AuIn2 [Fm-3m], vanadium on the Au site, 1/8 substitution / MS1 / density of states within about 0.4 eV of the Fermi energy: 0.443 states/eV per atom / cell spin magnetic moment: 0.004 μB / largest local magnetic moment (spin contribution): 0.004 μB
Ba3Rh7B2 [C2/m], neutral B vacancy defect (Vac_B), simulation box of 36 atoms / DFT-PBEsol / density of states within about 0.4 eV of the Fermi energy: 0.972 states/eV per atom
Nb3S4 [P6_3/m], Ta on the Nb site (Ta_Nb), 1/12 substitution / M06-SX / density of states within about 0.4 eV of the Fermi energy: 0.235 states/eV per atom
Ti3ZnO [Cmcm], neutral Ti vacancy defect (Vac_Ti) (site 2 of 2), simulation box of 30 atoms / r2SCAN+D3(BJ) / density of states within about 0.4 eV of the Fermi energy: 0.679 states/eV per atom
Fe6IrGa [R-3m], neutral Fe vacancy defect (Vac_Fe) (next to 4 Fe, 3 Ga and 1 Ir), simulation box of 32 atoms / DFT-r2SCAN / density of states within about 0.4 eV of the Fermi energy: 0.487 states/eV per atom / spin polarization near the Fermi level: -24.99 % / cell spin magnetic moment: 66.41 μB / largest local magnetic moment (spin contribution): 3.031 μB
La4Ga3Tl [Pmm2] / vdW-DF-cx / density of states within about 0.4 eV of the Fermi energy: 1.120 states/eV per atom
Sr2Rh4Sn3Sb [P-4m2], neutral Rh vacancy defect (Vac_Rh) (site 1 of 3), simulation box of 30 atoms / HISS / density of states within about 0.4 eV of the Fermi energy: 0.364 states/eV per atom
Y2AuZn [P4/mmm] / HSE12 / density of states within about 0.4 eV of the Fermi energy: 0.418 states/eV per atom
TiNi2Al5 [P2/m] / HISS / density of states within about 0.4 eV of the Fermi energy: 0.371 states/eV per atom
Fe2SnBiO6 [R3], neutral Fe vacancy defect (Vac_Fe) (3-fold site), simulation box of 40 atoms / DFT-PBEsol (remark: not the ground state) / density of states within about 0.4 eV of the Fermi energy: 0.383 states/eV per atom / spin polarization near the Fermi level: -64.19 % / cell spin magnetic moment: 33.98 μB / largest local magnetic moment (spin contribution): 3.751 μB
Ta2NbWSe8 [Pmm2] / rev-vdW-DF2 / density of states within about 0.4 eV of the Fermi energy: 0.578 states/eV per atom
Ru4IrNiAl6 [P4mm], neutral Ru vacancy defect (Vac_Ru) (site 3 of 4), simulation box of 48 atoms / DFT-PBEsol / density of states within about 0.4 eV of the Fermi energy: 0.518 states/eV per atom
SrLaRu2Ge2 [P4mm] / DFT-r2SCAN / density of states within about 0.4 eV of the Fermi energy: 0.607 states/eV per atom
TaSnSe4 [C2/m] / HISS / density of states within about 0.4 eV of the Fermi energy: 0.266 states/eV per atom
GdMnSi [P4/nmm] / DFT-HSE06 / density of states within about 0.4 eV of the Fermi energy: 0.459 states/eV per atom / spin polarization near the Fermi level: -19.15 % / largest local magnetic moment (spin contribution): 7.333 μB
L12 VPd3, Nb on the vanadium site (Nb_V), 1/8 substitution / DFT-r2SCAN / density of states within about 0.4 eV of the Fermi energy: 0.779 states/eV per atom / spin polarization near the Fermi level: 55.26 % / cell spin magnetic moment: 10.59 μB / largest local magnetic moment (spin contribution): 1.867 μB